{"compound": "rock-salt magnesium monoxide", "system": "Li_Mg, charge q = +1, electron spin 1, symmetry ≈ Cs", "method": "r2SCAN on HSE06 geometries", "remark": "HSE06, which gave the structure, may spread the hole too far", "net spin on all the Li atoms [electrons]": 0.00, "net spin on all the Mg atoms [electrons]": -0.07, "net spin on all the O atoms [electrons]": 2.07}